Formula  Space group  System  Theory  Remark  Ionization potential (IP) [eV]
CrGeO4  I4_1md, No. 109  (110) slab, 4.4 Å film  HSEsol  doubtful: this k-mesh is coarse for a metal  8.37
CsLiHgF6  P312  (11-20) surface, 10.9 Å film  DFT (LDA)  doubtful: the cells may differ in a second way, such as a distortion that only some of them made, so their differences needn't come from the stated change  7.97